We ran r²SCAN on monoclinic Y₃RuI₃ in P2₁/m and found that its ρ is 5.44 g/cm^3, its decomposition energy ΔEd (compound minus competing phases) is -8 meV/atom, its E_coh per atom is 4.36 eV atom⁻¹ and its Fermi-level density of states is 0.27 per eV per atom.
We ran r²SCAN on TlRuO3 in R-3c and found that its ρ is 7.01 g/cm^3, its decomposition energy ΔEd (compound minus competing phases) is -6 meV/atom and its E_coh per atom is 4.43 eV atom⁻¹.
We ran r²SCAN on YAlSi in Cmcm and found that its ρ is 4.07 g/cm^3, its E_coh per atom is 4.79 eV atom⁻¹ and its Fermi-level density of states is 0.278 per eV per atom.
When monoclinic K₂NaAlH₅ in C2 is calculated with r²SCAN, the ρ is 1.66 g/cm^3, the decomposition energy ΔEd (compound minus competing phases) is 30 meV/atom and the E_coh per atom is 2.29 eV atom⁻¹.
When orthorhombic VSbO₄ in Cmcm is calculated with r2SCAN+U, the ρ is 4.32 g/cm^3 and the decomposition energy ΔEd (compound minus competing phases) is 217 meV/atom. Experimentally, VSbO4 (P42/mnm) has a density of 5980 kg/m³.
We ran r²SCAN on tetragonal CsAgI₃ in I4/mmm and found that its ρ is 4.98 g/cm^3, its decomposition energy ΔEd (compound minus competing phases) is 17 meV/atom, its E_coh per atom is 2.32 eV atom⁻¹ and its Fermi-level density of states is 0.09 per eV per atom.
When tetragonal Cu₂CrO₅ in I4₁/a is calculated with r²SCAN, the ρ is 4.72 g/cm^3 and the E_coh per atom is 4.40 eV atom⁻¹.
We ran r²SCAN on tetragonal RbCu₂F₆ in I4₁/amd and found that its ρ is 4.18 g/cm^3, its decomposition energy ΔEd (compound minus competing phases) is -23 meV/atom, its E_coh per atom is 3.65 eV atom⁻¹ and its Fermi-level density of states is 0.12 per eV per atom.
When CaCo2NiB2 in Cmmm is calculated with r²SCAN, the ρ is 6.13 g/cm^3, the decomposition energy ΔEd (compound minus competing phases) is 28 meV/atom, the E_coh per atom is 5.03 eV atom⁻¹ and the Fermi-level density of states is 0.37 per eV per atom.
We ran r²SCAN on olivine-type CoPO₄ and found that its ρ is 3.91 g/cm^3 and its E_coh per atom is 5.12 eV atom⁻¹.
When monoclinic Ta₅Ni₂Ge₃ in C2/m is calculated with r²SCAN, the ρ is 13.71 g/cm^3, the decomposition energy ΔEd (compound minus competing phases) is 134 meV/atom, the E_coh per atom is 6.36 eV atom⁻¹ and the Fermi-level density of states is 0.61 per eV per atom.
We ran r2SCAN+rVV10 on triclinic KMoCl₄ in P-1 and found that its ρ is 3.15 g/cm^3, its decomposition energy ΔEd (compound minus competing phases) is 19 meV/atom and its E_coh per atom is 3.65 eV atom⁻¹.